Computed values

compound	symmetry	case	theory	calculated E_gap [eV]
trigonal Sn₃MoSe₂Te₆	P3m1	-	rev-vdW-DF2	0.00
tetragonal CaRuC	P4/nmm	1.5 GPa	r2SCAN+SOC	0.00
tetragonal TaCo₄Al₅	P4/mmm	ε_biax = +0.5% in the (001) plane	HISS	0.00
cubic pyrochlore Pb₂Ta₂O₇	-	-	DD-RSH-CAM	2.70